Computed values

Pt2Mo-type VNi$_{2}$, (001) surface, film thickness 11.3 Å by DFT (PBEsol) → mean nearest-neighbour distance 2.473 Å, film thickness (nucleus to nucleus) 9.904 Å, minimum atomic pair distance r$_{min}$ 2.470 Å
MoGaAs (I4mm, No. 107), (100) surface, film thickness 6.6 Å by DFT (PBEsol) → mean nearest-neighbour distance 2.609 Å, film thickness (nucleus to nucleus) 5.141 Å, minimum atomic pair distance r$_{min}$ 2.531 Å
HfO2 (P42/nmc), (100) surface, 3.6 Å film by DFT (PBEsol) (remark: doubtful) → mean nearest-neighbour distance 1.969 Å, minimum atomic pair distance r$_{min}$ 1.969 Å
W$_{2}$S$_{3}$Se (Pm, No. 6), sheet, number of layers: 3 by PBE+D3(BJ) → mean nearest-neighbour distance 2.428 Å, thickness d from the bottommost to the topmost atom 15.64 Å, mean interlayer distance 6.165 Å
manganese thiophosphate (C2/m, No. 12), sheet, 1L by rev-vdW-DF2 (remark: not the ground state) → mean nearest-neighbour distance 2.155 Å, thickness d from the bottommost to the topmost atom 3.243 Å, cell length a 6.027 Å
CuCrTe$_{2}$ (P$\bar{4}$m2, No. 115), sheet, number of layers: 3 by rev-vdW-DF2 → mean nearest-neighbour distance 2.633 Å, thickness d from the bottommost to the topmost atom 15.56 Å, mean interlayer distance 6.069 Å
Li$_{2}$NbBiO$_{6}$ (R$\bar{3}$, No. 148), (11$\bar{2}$0) surface, film thickness 7.9 Å by DFT (PBE) → mean nearest-neighbour distance 1.950 Å, film thickness (nucleus to nucleus) 7.243 Å, minimum atomic pair distance r$_{min}$ 1.775 Å
Ce$_{2}$NAs (R$\bar{3}$m, No. 166), (11$\bar{2}$0) surface, film thickness 7.5 Å by DFT (PBEsol) → mean nearest-neighbour distance 2.448 Å, film thickness (nucleus to nucleus) 6.218 Å, minimum atomic pair distance r$_{min}$ 2.278 Å
TiNbGe$_{4}$ (F222, No. 22), (110) surface, film thickness 8.7 Å by DFT (PBE) → mean nearest-neighbour distance 2.609 Å, film thickness (nucleus to nucleus) 7.886 Å, minimum atomic pair distance r$_{min}$ 2.554 Å
GeCr$_{2}$SiTe$_{6}$ (R3, No. 146), sheet, number of layers: 3 by PBE+D3(BJ) → mean nearest-neighbour distance 2.554 Å, thickness d from the bottommost to the topmost atom 16.76 Å, mean interlayer distance 6.663 Å
Pt$_{2}$GeSi (P2$_{1}$/m, No. 11), (010) surface, film thickness 7.4 Å by DFT (PBE) → mean nearest-neighbour distance 2.421 Å, film thickness (nucleus to nucleus) 5.948 Å, minimum atomic pair distance r$_{min}$ 2.374 Å
Pb6SSe2Te3 (C2/m), (010) surface, 13.2 Å film by DFT (PBEsol) → mean nearest-neighbour distance 2.902 Å, film thickness (nucleus to nucleus) 11.34 Å, minimum atomic pair distance r$_{min}$ 2.751 Å
AuAg (P-6m2), (11-20) surface, 5.7 Å film by DFT (PBEsol) → mean nearest-neighbour distance 2.737 Å, film thickness (nucleus to nucleus) 4.166 Å, minimum atomic pair distance r$_{min}$ 2.688 Å
In$_{2}$TeSe (R3m, No. 160), sheet, 1L by PBE+D3(BJ) → mean nearest-neighbour distance 2.753 Å, thickness d from the bottommost to the topmost atom 5.492 Å, cell length a 4.168 Å
clinoenstatite-type magnesium metagermanate, (001) surface, film thickness 10.2 Å by DFT (PBEsol) → mean nearest-neighbour distance 1.794 Å, film thickness (nucleus to nucleus) 9.027 Å, minimum atomic pair distance r$_{min}$ 1.699 Å
HfPtGe$_{2}$ (Pmn2$_{1}$, No. 31), (100) surface, film thickness 3.8 Å by DFT (PBEsol) → mean nearest-neighbour distance 2.530 Å, film thickness (nucleus to nucleus) 2.249 Å, minimum atomic pair distance r$_{min}$ 2.464 Å
TiIrO4 (Cmmm), (100) surface, 9.6 Å film by DFT (PBEsol) → mean nearest-neighbour distance 1.922 Å, film thickness (nucleus to nucleus) 8.791 Å, minimum atomic pair distance r$_{min}$ 1.845 Å
NiCr2Te4 (C2/m), (001) surface, 11.9 Å film by DFT (PBE) → mean nearest-neighbour distance 2.617 Å, film thickness (nucleus to nucleus) 11.06 Å, minimum atomic pair distance r$_{min}$ 2.556 Å
KBa (Pm$\bar{3}$m, No. 221) by DFT (PBEsol) (remark: doubtful) → mean nearest-neighbour distance 4.389 Å, mean interatomic distance between potassium and its 8 nearest neighbouring atoms 4.389 Å
WMo (Imma, No. 74), (001) surface, film thickness 4.5 Å by DFT (PBE) → mean nearest-neighbour distance 2.581 Å, film thickness (nucleus to nucleus) 2.127 Å, minimum atomic pair distance r$_{min}$ 2.581 Å
tetragonal tin(II) oxide, sheet, number of layers: 3 by PBE+D3(BJ) → mean nearest-neighbour distance 2.243 Å, thickness d from the bottommost to the topmost atom 11.93 Å, mean interlayer distance 4.793 Å
InGaSb$_{2}$ (P3m1, No. 156), (11$\bar{2}$0) surface, film thickness 6.7 Å by DFT (PBEsol) → mean nearest-neighbour distance 2.684 Å, film thickness (nucleus to nucleus) 5.105 Å, minimum atomic pair distance r$_{min}$ 2.619 Å
fluorite-type cobalt disilicide, (111) surface, film thickness 15.5 Å by DFT (PBE) → mean nearest-neighbour distance 2.314 Å, film thickness (nucleus to nucleus) 13.75 Å, minimum atomic pair distance r$_{min}$ 2.292 Å
NbW (Cmmm, No. 65), (100) surface, film thickness 8.0 Å by DFT (PBEsol) → mean nearest-neighbour distance 2.667 Å, film thickness (nucleus to nucleus) 6.308 Å, minimum atomic pair distance r$_{min}$ 2.612 Å